Computed values

Q: What does HSE06 hybrid DFT give for Ba3(PSe4)(PO4) in P-1, No. 2?
A: The calculated minimum direct energy gap is 2.34 eV and the calculated band gap with SOC is 2.33 eV.